DFT results

## Sc2Au (space group #189)
DFT-r2SCAN results
CIELAB lightness: 71
CIELAB a* (+ red, − green): 7
CIELAB yellow-blue coordinate b*: -2
chroma C*: 7

## NiRh2Pt (space group #119)
DFT-r2SCAN results
CIELAB lightness: 91
CIELAB a* (+ red, − green): -1
CIELAB yellow-blue coordinate b*: 4
chroma C*: 5

## Mg3AuBi (space group #11)
DFT-r2SCAN results
CIELAB lightness: 81
CIELAB a* (+ red, − green): -1
CIELAB yellow-blue coordinate b*: -4
chroma C*: 4

## BaAu4Sn6 (space group #187)
DFT-r2SCAN results
CIELAB lightness: 87
CIELAB a* (+ red, − green): -1
CIELAB yellow-blue coordinate b*: 2
chroma C*: 2

## V2WCr (space group #71)
DFT-r2SCAN results
CIELAB lightness: 80
CIELAB a* (+ red, − green): 0.00
CIELAB yellow-blue coordinate b*: -1
chroma C*: 1

## Ca2Au12Zn5 (space group R-3m)
DFT-r2SCAN results
CIELAB lightness: 90
CIELAB a* (+ red, − green): -2
CIELAB yellow-blue coordinate b*: 11
chroma C*: 12

## ScRhAs (space group #189)
DFT-r2SCAN results
CIELAB lightness: 72
CIELAB a* (+ red, − green): 1
CIELAB yellow-blue coordinate b*: -2
chroma C*: 2

## Nb2RhSi2 (space group #12)
DFT-r2SCAN results
CIELAB lightness: 78
CIELAB a* (+ red, − green): 2
CIELAB yellow-blue coordinate b*: 1
chroma C*: 2

## Hf2ZrSi2 (space group #127)
DFT-r2SCAN results
CIELAB lightness: 75
CIELAB a* (+ red, − green): 1
CIELAB yellow-blue coordinate b*: 4
chroma C*: 4

## LaNiCuSn2 (space group #129)
DFT-r2SCAN results
CIELAB lightness: 77
CIELAB a* (+ red, − green): 1
CIELAB yellow-blue coordinate b*: 8
chroma C*: 8

## V6NiAs (space group #200)
DFT-r2SCAN results
CIELAB lightness: 84
CIELAB a* (+ red, − green): 1
CIELAB yellow-blue coordinate b*: 3
chroma C*: 4

## Sc3Zr3FeSb2 (space group P-62m)
DFT-r2SCAN results
CIELAB lightness: 73
CIELAB a* (+ red, − green): 5
CIELAB yellow-blue coordinate b*: 3
chroma C*: 6

## Nb2CoB2 (space group P4/mbm)
DFT-r2SCAN results
CIELAB lightness: 77
CIELAB a* (+ red, − green): 0.00
CIELAB yellow-blue coordinate b*: 0.00
chroma C*: 0.00

## AgZn4 (space group Immm)
DFT-r2SCAN results
CIELAB lightness: 92
CIELAB a* (+ red, − green): 0.00
CIELAB yellow-blue coordinate b*: 3
chroma C*: 3

## Nb10Ga6C (space group #162)
DFT-r2SCAN results
CIELAB lightness: 79
CIELAB a* (+ red, − green): 0.00
CIELAB yellow-blue coordinate b*: 4
chroma C*: 4

## Fe2Si3 (space group #164)
DFT-r2SCAN results
CIELAB lightness: 68
CIELAB a* (+ red, − green): 2
CIELAB yellow-blue coordinate b*: 2
chroma C*: 3

## WRhPt6 (space group I4/mmm)
DFT-r2SCAN results
CIELAB lightness: 87
CIELAB a* (+ red, − green): -1
CIELAB yellow-blue coordinate b*: 3
chroma C*: 3

## rocksalt InAs (space group #225)
DFT-r2SCAN results
CIELAB lightness: 81
CIELAB a* (+ red, − green): -2
CIELAB yellow-blue coordinate b*: -7
chroma C*: 8

## NiPt (space group #59)
DFT-r2SCAN results
CIELAB lightness: 87
CIELAB a* (+ red, − green): 0.00
CIELAB yellow-blue coordinate b*: 3
chroma C*: 3

## B1 ThSb
r2SCAN+rVV10 results
CIELAB lightness: 62
CIELAB a* (+ red, − green): -2
CIELAB yellow-blue coordinate b*: -11
chroma C*: 11

## Ag5In (space group Cmmm)
DFT-r2SCAN results
CIELAB lightness: 92
CIELAB a* (+ red, − green): 2
CIELAB yellow-blue coordinate b*: 9
chroma C*: 9

## SrMn2Pt3 (space group P6/mmm)
DFT-r2SCAN results
CIELAB lightness: 79
CIELAB a* (+ red, − green): 2
CIELAB yellow-blue coordinate b*: 3
chroma C*: 4

## Ni3PdO (space group Pm-3m)
DFT-r2SCAN results
CIELAB lightness: 77
CIELAB a* (+ red, − green): 3
CIELAB yellow-blue coordinate b*: -1
chroma C*: 3

## VCoRuIr (space group #47)
DFT-r2SCAN results
CIELAB lightness: 87
CIELAB a* (+ red, − green): -1
CIELAB yellow-blue coordinate b*: 0.00
chroma C*: 1

## TiPd5In4 (space group P4/mmm)
DFT-r2SCAN results
CIELAB lightness: 78
CIELAB a* (+ red, − green): 0.00
CIELAB yellow-blue coordinate b*: 9
chroma C*: 9

## Li2Sm2Ge3 (space group #63)
DFT-r2SCAN results
CIELAB lightness: 75
CIELAB a* (+ red, − green): -2
CIELAB yellow-blue coordinate b*: 3
chroma C*: 3

## MnIr2Zn (space group #225)
DFT-r2SCAN results
CIELAB lightness: 80
CIELAB a* (+ red, − green): 1
CIELAB yellow-blue coordinate b*: 0.00
chroma C*: 1

## Sc5CoIr4 (space group #123)
DFT-r2SCAN results
CIELAB lightness: 76
CIELAB a* (+ red, − green): 6
CIELAB yellow-blue coordinate b*: 15
chroma C*: 16

## hexagonal MnPtGa (space group #194)
DFT-r2SCAN results
CIELAB lightness: 77
CIELAB a* (+ red, − green): -3
CIELAB yellow-blue coordinate b*: 6
chroma C*: 6

## TlMo3Se3 (space group P63/m)
r2SCAN+rVV10 results
CIELAB lightness: 73
CIELAB a* (+ red, − green): -4
CIELAB yellow-blue coordinate b*: 0.00
chroma C*: 4

## delta-Ni2Al3 (space group #164)
DFT-r2SCAN results
CIELAB lightness: 72
CIELAB a* (+ red, − green): 1
CIELAB yellow-blue coordinate b*: 6
chroma C*: 6

## ScAuIn (space group P63/mmc)
DFT-r2SCAN results
CIELAB lightness: 80
CIELAB a* (+ red, − green): -2
CIELAB yellow-blue coordinate b*: 7
chroma C*: 7